Crystal  Space group  System  Functional  Remark  Energy relative to its best terrace site [eV]
cubic Cu (copper)  Fm-3m  atomic selenium adsorbed on the (111) surface, Se at the A-type step, bound to 2 step-edge, 2 step-foot and 1 terrace Cu atoms, unreconstructed vicinal (557) surface, terrace width 12.4 Å, one Se per 7.6 Å of step length  PBEsol  not checked against measurements  -0.54
hexagonal Ru (ruthenium)  P63/mmc  atomic chlorine adsorbed on the (0001) surface, unreconstructed vicinal (01-19), close-packed A step (square microfacet), alternating A/B steps, avg. terrace width 10.5 Å, Cl site: hcp (mid-terrace), coordination: 3 Ru (terrace), 1 Cl/8.1 Å of step  r2SCAN+rVV10 on rescaled PBEsol geometries  not checked against measurements  0.08